[DFT (r2SCAN)] Cs3(O2)2 [Fdd2]: volume = 25.2 Å³ per atom
[DFT (r2SCAN)] Pd5InSe [P4/mmm]: volume = 16.5 Å³ per atom
[r2SCAN+rVV10] LiSn15Te16 [Im-3m], spin-restricted: volume = 31.1 Å³ per atom
[r2SCAN+U] Sc11W12MoO48 [P2/m]: volume = 11.7 Å³ per atom